First-principles data

Calculations on C13H11BrN2O [P-1] with r2SCAN+rVV10 yield a valence-band separation E_v1 − E_v2 of 0.01 eV.